## bixbyite indium sesquioxide (No. 206), point defect $\mathrm{Ag_{In}}$, charge +1, spin 1/2, on the In site with 6 O at a mean 2.18 Å, about Ci symmetry, nucleus: In with 6 O at 2.13 to 2.22 Å, 3.87 Å from the atom with the most spin, mean of 2 alike
DFT-HSE06 results
remark: the sign means little, as η is near 1
¹¹⁵In nuclear quadrupole coupling constant: -107 MHz
η: 0.93